DFT results

When CoRhSi (Cmcm) is calculated with HSE06, the calculated band gap is 0.00 eV. We ran HSE06 on AgFe(SeO4)2 (C2/m) and found that its calculated band gap is 2.47 eV.